scalar-relativistic r2SCAN predicts that an isolated neutral Co–Se atom pair (lowest-energy state found, separate α and β spatial orbitals) has an excess of α over β electrons at an interatomic distance of 0.25 Å of 1, an excess of α over β electrons at an interatomic distance of 0.3 Å of 1, an excess of α over β electrons at an interatomic distance of 0.35 Å of 3, an excess of α over β electrons at an interatomic distance of 0.4 Å of 3, an excess of α over β electrons at an interatomic distance of 0.45 Å of 3 and an excess of α over β electrons at an interatomic distance of 0.5 Å of 3. optB88-vdW//r2SCAN+rVV10 predicts that the reaction HfCp(NMe2)3 → C11H22HfN3* + H* (by C-H scission; HfCp(NMe2)3 = (cyclopentadienyl)tris(dimethylamido)hafnium) at a full inhibitor layer of C6H6 (bound by C6H6 → C6H6*; 2.5 per nm²) on pristine Ru(0001) (supercell area of 1.57 nm²) (remark: not checked against measurements; the inhibitors move aside, over an unknown barrier) has an apparent barrier (transition state vs. separated reactants) of 0.57 eV, an activation energy Ea referenced to the adsorbed state of 1.52 eV and a transition-state energy difference between the inhibited and uninhibited surfaces (inhibited − uninhibited, each at its best site) of 2.74 eV. a collision-limit estimate on r2SCAN-D4//PBE0-D3(BJ) gives the gas-phase reaction AuCl(C2H4) → AuCl + C2H4 (remark: not checked against measurements) a common logarithm of an upper bound on the high-pressure-limit rate constant in s⁻¹ at 200 °C of -6.6, a common logarithm of an upper bound on the high-pressure-limit rate constant in s⁻¹ at 300 °C of -2.4 and a common logarithm of an upper bound on the high-pressure-limit rate constant in s⁻¹ at 400 °C of 0.5. r2SCAN+rVV10 gives the band of the rock of CH3 bonded to Ge (2 modes per cell) at the reacting site after the step SiH3CH3(g) → SiH3* + CH3* (at the two atoms of one dimer (bare Ge and bare Ge)) on Si(001)-2×1 with all other surface sites capped by H (simulation cell of 2.4 nm²) (remark: the product may have lower forms) an intensity-weighted ⟨ν̃_harm⟩ of 792 cm-1 and a vibrational wavenumber in the harmonic approximation with hydrogen exchanged for deuterium of 602 cm-1. transition-state theory on HSE06-D3(BJ)//r2SCAN+rVV10 gives the reaction O-H* + Hf(NMe2)4 → O-Hf(NMe2)3* + HNMe2 (Hf(NMe2)4 = tetrakis(dimethylamido)hafnium) at a full inhibitor layer of (dimethylamino)trimethylsilane (bound by SiMe3(NMe2) + H* → SiC3H9* + C2H7N; 3.4 per nm²), less one molecule per cell, on amorphous InGaZnO4 surface with an OH density of 6.9 nm⁻² (at a gas pressure of 10 Pa, in a 1.16 nm² simulation cell) (remark: not checked against measurements; one patch of a glass that a learned potential made; the slab has a lower form; with estimated vibrations) an activation energy for reaction out of the adsorbed state from the Arrhenius equation at 250 °C of 1.12 eV, a common logarithm of the forward reaction rate coefficient (per second, from the adsorbed state) at 250 °C of -2.1, a log10 kr (reverse reaction, kr in s⁻¹) at 250 °C of 7.2 and a decadic logarithm of the reaction probability per incident molecule at 250 °C of -13.8. PBEsol predicts that Ti-site co-substituted CaTiO3 perovskite (1 Y + 1 Nb, 8-f.u. cell) (most favorable arrangement found, cell and ions relaxed, space group P1, referred to pseudo-cubic axes a ≤ b ≤ c) (remark: not checked against measurements) has a unit cell parameter a of 3.854 angstrom, a lattice constant b of 3.860 angstrom, a cell length c of 3.880 angstrom, a V/f.u. of 57.71 Å3, an average bond angle at the anions bridging octahedra of 150.3 ° and a maximum deviation of the cell angles from 90° of 1.5 °. PBEsol gives the band of the N-N stretch of NH2 bonded to N (mixed with the skeletal bend at Mo bonded to four F and two N; one mode per cell) at the reacting site after the step N-MoF5* + N2H4 → N-MoF4(NHNH2)* + HF (earlier: MoF6 binds at N-H and loses F as HF; one surface proton had also moved) on β-Si3N4(0001) with 6.0 NH2 and 6.0 NH per nm² (1.5 nm² cell) (remark: not checked against measurements; the product may have lower forms; rough, from few k-points) an in-plane IR intensity per cell (x + y) of 14 km/mol. rev-vdW-DF2 with spin-orbit coupling predicts that a 4-layer stack of H-MoTe2 in AbA BcB CaC AbA stacking (stacking order: bottom → top, anions: uppercase, doping: symmetric dual gate, carrier temperature: 300 K, geometry: fixed) (remark: not checked against measurements) has a fraction of holes in layer 1 from the bottom at p = 3×10¹³ cm⁻² of 0.21, a fraction of holes in layer 2 from the bottom at p = 3×10¹³ cm⁻² of 0.13, a fraction of holes in layer 3 from the bottom at p = 3×10¹³ cm⁻² of 0.17, a fraction of holes in layer 4 from the bottom at p = 3×10¹³ cm⁻² of 0.49, a fraction of holes in layer 1 from the bottom at p = 1×10¹³ cm⁻² of 0.05 and a fraction of holes in layer 2 from the bottom at p = 1×10¹³ cm⁻² of 0.12.